DFT results

Q: What does r2SCAN ΔSCF on r2SCAN+rVV10 geometries give for a surface Co atom (bonded to 12 Co; 2.0 Å below the surface's top heavy atom; one of 16 alike) of Co(0001), with a full layer of H in fcc hollows (remark: its calibration, in a metal, may not carry over; about the mean of a spin-split line)?
A: The BE(Co 2p3/2) relative to the Fermi edge with single-line experimental calibration is 778.41 eV.

Q: What does scalar-relativistic r2SCAN give for an isolated pair of neutral Cs and La atoms (lowest electronic state found, classical scattering by the repulsive part of the potential, by centre-of-mass energy) (remark: not checked against measurements)?
A: The transport cross-section σtr at E = 100 eV is 6.85 Å², the transport cross-section σtr at E = 300 eV is 4.12 Å², the transport cross-section σtr at E = 1000 eV is 2.18 Å² and the transport cross-section σtr at E = 3000 eV is 1.15 Å².

Task: estimate the r2SCAN+rVV10 result for tetragonal (P42/nmc) ZrO2 with Gd on 12.5% of the cation sites and compensating vacancies on 3.12% of the O sites (stress-free, one quasi-random Zr28Gd4O62 cell) (remark: not checked against measurements; the cell is held, and may deform if free).
Answer: ε∞ (mean) 4.97

Q: What does rev-vdW-DF2 give for NH2N adsorbed on HfN(100) exposing both Hf and N atoms?
A: The net adsorbate charge (Bader partitioning of the electron density) is -1.05 e, the adsorption-induced work function shift Δφ for a surface area of 1.03 nm² per adsorbate is -0.08 eV and the highest harmonic vibrational frequency of the adsorbate is 3375 1/cm.

Task: estimate the transition-state theory on rev-vdW-DF2//r2SCAN+rVV10 result for the reaction HfCp2Cl2 → C10H9Cl2Hf* + H* (by C-H scission; HfCp2Cl2 = dichlorobis(cyclopentadienyl)hafnium) at a full inhibitor layer of (dimethylamino)trimethylsilane (bound by SiMe3(NMe2) → SiC5H14N* + ½ H2; 1.9 per nm²) on clean Ru(0001) (1.57 nm² cell, gas at 10 Pa) (remark: not checked against measurements; an unconfirmed saddle; the inhibitors move aside, over an unknown barrier; with estimated vibrations).
Answer: Arrhenius activation energy of the surface reaction starting from the adsorbed state at 250 °C 0.17 eV, log10 of the forward rate constant from the adsorbed state (s⁻¹) at 250 °C 10.6, base-10 logarithm of the reverse rate coefficient in s⁻¹ at 250 °C 7.5 and decadic logarithm of the reaction probability per incident molecule at 250 °C -3.4

Q: What does PBEsol on r2SCAN+rVV10 geometries give for anatase TiO2 with 1 Si for Ti in 16 formula units (stress-free, space group P-4m2, the ideal anatase cell's axes a ≤ b) (remark: not checked against measurements)?
A: The mean Z*aa(O) is -3.16 e, the mean oxygen dynamical effective charge along the b axis is -3.16 e and the mean oxygen Born dynamical charge along c is -2.78 e.

Q: What does RPBE//r2SCAN+rVV10 give for the reaction FC6H4NH2 → C6H5FN* + H* (by N-H scission) on clean W(110) (1.13 nm² cell) (remark: r2SCAN+rVV10 missed its lab check on barriers)?
A: The activation energy from the adsorbed state is 0.86 eV and the transition-state energy relative to the separated reactants is -0.31 eV.

Task: estimate the r2SCAN+rVV10 on rescaled r2SCAN geometries result for Cl hopping between interstitial positions in orthorhombic nickel monosilicide (No. 62) (at rest Cl takes a site of Si and pushes that atom out) (remark: not checked against measurements; the small cell strains the interstitial, raising its energy; the small cell strains the saddle, raising its energy; an unconverged hop may be higher; a lower path may have been missed; reaching this path from the most stable site may cost more).
Answer: activation barrier for 3D migration neglecting zero-point vibrational energy 1.67 eV and ZPE-corrected 3D migration barrier (ZPE from r2SCAN) 1.67 eV

Task: estimate the PBEsol on rescaled r2SCAN geometries result for an isolated [100] wire in vacuum, 0.42 nm in diameter, of cubic cobalt disilicide (No. 225) (6 atoms per repeat, as Co2Si4).
Answer: highest atom-resolved magnetic moment 0.56 μB, lowest site magnetic moment (largest moment taken as positive) 0.02 μB and net total of the atom-resolved magnetic moments (6-atom cell) 1.20 μB

Q: What does r2SCAN-D4//ωB97X-D3(BJ) give for the gas-phase dissociation SnMe3(tBu) → SnMe2(tBu) + CH3 (remark: not checked against measurements)?
A: The bond cleavage energy at 0 K is 2.66 eV.

Task: estimate the DFT-PBEsol result for the band of the rock of SiH3 bonded to Ge (2 modes per cell) at the reacting site after the step SiH4(g) → SiH3* + H* (at neighbouring atoms of two dimers in one row (bare Ge and bare Ge)) on clean Si(001)-2×1 (2.4 nm² cell) (remark: not checked against measurements; the product may have lower forms).
Answer: IR intensity per cell with the field normal to the surface 0.3 km/mol

Q: What does RPBE give for PtAl2 (Fm-3m) (fluorite-type structure, in shear on (001) along [100], other stresses relaxed) (remark: not checked against measurements; in r2SCAN an instability sets in before the peak)?
A: The γ_eng at τ_peak is 9.6 %.